Calculated properties

the gas-phase dissociative ionization e⁻ + Ga(NEt2)2 → Ga(NEt2)⁺ + NEt2 + 2 e⁻ was studied in B2GP-PLYP-D3(BJ)//ωB97X-D3(BJ) (remark: not checked against measurements), where its thermodynamic energy threshold E_thr at 0 K equals 8.34 eV.
the gas-phase DEA reaction SbClBr + e⁻ → SbBr + Cl⁻ was studied in B2GP-PLYP-D3(BJ)//ωB97X-D3(BJ) (remark: not checked against measurements), where its thermodynamic energy threshold E_thr at 0 K equals -0.37 eV.
the gas-phase ion-pair formation e⁻ + ZnHPh → ZnPh⁺ + H⁻ + e⁻ was studied in B2GP-PLYP-D3(BJ)//ωB97X-D3(BJ) (remark: not checked against measurements), where its thermodynamic energy threshold E_thr at 0 K equals 9.82 eV.
e + NbFCl₃ → F + NbCl₃+ + 2e (dissociative ionization, gas phase) was studied in r2SCAN-D4//ωB97X-D3(BJ) (remark: not checked against measurements), where its thermodynamic energy threshold E_thr at 0 K equals 13.56 eV.
Within B2GP-PLYP-D3(BJ)//ωB97X-D3(BJ), the gas-phase dissociative electron attachment e⁻ + CH2NHMe → NHMe⁻ + CH2 (parent molecule: methylaminomethyl radical) (remark: not checked against measurements) is found to have a thermodynamic energy threshold E_thr at 0 K of 3.84 eV.
the gas-phase ion-pair formation e⁻ + PtMe3(OH) → PtMe3⁺ + OH⁻ + e⁻ was studied in CCSD(T)//ωB97X-D3(BJ) (remark: not checked against measurements), where its thermodynamic energy threshold E_thr at 0 K equals 7.91 eV.
the formation of the GaBr⁺/H⁻ ion pair in electron collisions with free GaHBr molecules was studied in CCSD(T)//ωB97X-D3(BJ) (remark: not checked against measurements), where its thermodynamic energy threshold E_thr at 0 K equals 9.87 eV.
Within ωB97M-V//ωB97X-D3(BJ), the gas-phase dissociative ionization e⁻ + FeCp(NH2) → Fe(NH2)⁺ + Cp + 2 e⁻ (remark: not checked against measurements) is found to have a thermodynamic energy threshold E_thr at 0 K of 10.78 eV.
Within ωB97M-V//ωB97X-D3(BJ), the gas-phase dissociative ionization e⁻ + Te(vinyl)2 → Te(vinyl)⁺ + C2H3 + 2 e⁻ (remark: not checked against measurements) is found to have a thermodynamic energy threshold E_thr at 0 K of 10.84 eV.
the gas-phase ion-pair formation e⁻ + NbO(NH2) → NbO⁺ + NH2⁻ + e⁻ was studied in B2GP-PLYP-D3(BJ)//ωB97X-D3(BJ) (remark: not checked against measurements), where its thermodynamic energy threshold E_thr at 0 K equals 10.11 eV.
Within B2GP-PLYP-D3(BJ)//ωB97X-D3(BJ), the gas-phase dissociative electron attachment e⁻ + Sn(tBu) → Sn + tBu⁻ (remark: not checked against measurements; an atom's spin-orbit lowering may be too small) is found to have a thermodynamic energy threshold E_thr at 0 K of 1.97 eV.
Within PBE0-D3(BJ)//ωB97X-D3(BJ), the gas-phase dissociative ionization e⁻ + Zr(NHMe)(OMe)3 → Zr(OMe)3⁺ + NHMe + 2 e⁻ (remark: not checked against measurements) is found to have a thermodynamic energy threshold E_thr at 0 K of 9.60 eV.
Within r2SCAN-D4//ωB97X-D3(BJ), the dissociative (e,2e) reaction of gas-phase CuCl₂ leading to neutral CuCl and the Cl⁺ ion (remark: not checked against measurements; the double hybrid and the other functionals disagree) is found to have a thermodynamic energy threshold E_thr at 0 K of 16.23 eV.
Within CCSD(T)//ωB97X-D3(BJ), the dissociative (e,2e) reaction of gas-phase ZrCl₃Br leading to neutral ZrCl₃ and the Br⁺ ion (remark: not checked against measurements) is found to have a thermodynamic energy threshold E_thr at 0 K of 15.87 eV.
Within r2SCAN-D4//ωB97X-D3(BJ), the gas-phase DEA reaction AsH₂Cl + e⁻ → AsH₂ + Cl⁻ (remark: not checked against measurements) is found to have a thermodynamic energy threshold E_thr at 0 K of -0.46 eV.
Within PBE0-D3(BJ)//ωB97X-D3(BJ), the gas-phase dissociative electron attachment e⁻ + SiMe2I2 → SiMeI2 + CH3⁻ (remark: not checked against measurements) is found to have a thermodynamic energy threshold E_thr at 0 K of 3.71 eV.
Within CCSD(T)//ωB97X-D3(BJ), the gas-phase ion-pair formation e⁻ + GaMe2(iPr) → GaMe(iPr)⁺ + CH3⁻ + e⁻ (remark: not checked against measurements) is found to have a thermodynamic energy threshold E_thr at 0 K of 9.01 eV.
dissociative electron attachment to gas-phase C₂F₅I yielding CF₃CFI⁻ + F (parent molecule: pentafluoroiodoethane) was studied in ωB97M-V//ωB97X-D3(BJ) (remark: not checked against measurements), where its thermodynamic energy threshold E_thr at 0 K equals 2.63 eV.
Within B2GP-PLYP-D3(BJ)//ωB97X-D3(BJ), the gas-phase ion-pair formation e⁻ + AlMe2(SiMe3) → AlMe(SiMe3)⁺ + CH3⁻ + e⁻ (remark: not checked against measurements) is found to have a thermodynamic energy threshold E_thr at 0 K of 9.00 eV.
the gas-phase DEA reaction BOI + e⁻ → BI + O⁻ was studied in B2GP-PLYP-D3(BJ)//ωB97X-D3(BJ) (remark: not checked against measurements), where its thermodynamic energy threshold E_thr at 0 K equals 7.21 eV.
Within ωB97M-V//ωB97X-D3(BJ), dissociative electron attachment to gas-phase InCl₃(CO) yielding InCl₂(CO)⁻ + Cl (remark: not checked against measurements) is found to have a thermodynamic energy threshold E_thr at 0 K of 0.61 eV.
the gas-phase dissociative ionization e⁻ + MoCl(OMe) → MoCl + OCH3⁺ (rearranged) + 2 e⁻ was studied in CCSD(T)//ωB97X-D3(BJ) (remark: not checked against measurements), where its thermodynamic energy threshold E_thr at 0 K equals 10.81 eV.
Within B2GP-PLYP-D3(BJ)//ωB97X-D3(BJ), the gas-phase ion-pair formation e⁻ + SiMe(NHMe) → SiMe⁻ + NHMe⁺ (rearranged) + e⁻ (remark: not checked against measurements) is found to have a thermodynamic energy threshold E_thr at 0 K of 9.49 eV.
the gas-phase ion-pair formation e⁻ + Si(vinyl)F3 → Si(vinyl)F2⁺ + F⁻ + e⁻ was studied in B2GP-PLYP-D3(BJ)//ωB97X-D3(BJ) (remark: not checked against measurements), where its thermodynamic energy threshold E_thr at 0 K equals 11.01 eV.
Within B2GP-PLYP-D3(BJ)//ωB97X-D3(BJ), e + SnH₃(CF₃) → H + SnH₂(CF₃)+ + 2e (dissociative ionization, gas phase) (remark: not checked against measurements) is found to have a thermodynamic energy threshold E_thr at 0 K of 11.15 eV.
Within B2GP-PLYP-D3(BJ)//ωB97X-D3(BJ), the gas-phase ion-pair formation e⁻ + WCp2H → WCpH⁺ + Cp⁻ + e⁻ (remark: not checked against measurements) is found to have a thermodynamic energy threshold E_thr at 0 K of 10.15 eV.
the gas-phase dissociative ionization e⁻ + V(SH)2 → V(SH)⁺ + SH + 2 e⁻ was studied in r2SCAN-D4//ωB97X-D3(BJ) (remark: not checked against measurements), where its thermodynamic energy threshold E_thr at 0 K equals 10.45 eV.
the gas-phase ion-pair formation e⁻ + SiCpCl → SiCl⁺ + Cp⁻ + e⁻ was studied in CCSD(T)//ωB97X-D3(BJ) (remark: not checked against measurements), where its thermodynamic energy threshold E_thr at 0 K equals 8.65 eV.
Within PBE0-D3(BJ)//ωB97X-D3(BJ), the gas-phase dissociative electron attachment e⁻ + SeMe(NHMe) → SeMe + NHMe⁻ (remark: not checked against measurements) is found to have a thermodynamic energy threshold E_thr at 0 K of 1.89 eV.
the gas-phase dissociative ionization e⁻ + Al(EtCp)Me2 → Al(EtCp)Me + CH3⁺ + 2 e⁻ was studied in PBE0-D3(BJ)//ωB97X-D3(BJ) (remark: not checked against measurements), where its thermodynamic energy threshold E_thr at 0 K equals 13.15 eV.
dissociative electron attachment to gas-phase C₂H₅ yielding CH₃CH⁻ + H (parent molecule: ethyl radical) was studied in ωB97M-V//ωB97X-D3(BJ) (remark: not checked against measurements), where its thermodynamic energy threshold E_thr at 0 K equals 4.23 eV.
the gas-phase dissociative electron attachment e⁻ + AlMe(SiMe3) → Al(SiMe3)⁻ + CH3 was studied in ωB97M-V//ωB97X-D3(BJ) (remark: not checked against measurements), where its thermodynamic energy threshold E_thr at 0 K equals 1.67 eV.